Simulation summary

L12 PrSn₃ by DFT (LDA) -> G 25 GPa, Young's modulus E 67 GPa
Mg₄In [I4/m] by DFT-r2SCAN -> G 21 GPa, Young's modulus E 55 GPa
NaGaO₂ [R3̄m] by DFT-r2SCAN -> G 84 GPa, Young's modulus E 210 GPa
CsCaCo4P4 [P4/mmm] by DFT-PBEsol -> G 45 GPa, Young's modulus E 113 GPa
HoNbO4 [C2/c] by r²SCAN+rVV10 -> G 69 GPa, Young's modulus E 182 GPa
W₂O₅ [P2/m] by DFT-r2SCAN -> G 101 GPa, Young's modulus E 261 GPa
DyHf₄O₂N₄ [Cmcm] by DFT-r2SCAN -> G 103 GPa, Young's modulus E 267 GPa
Ru₂VIn [Fm3̄m] by DFT-r2SCAN -> G 101 GPa, Young's modulus E 265 GPa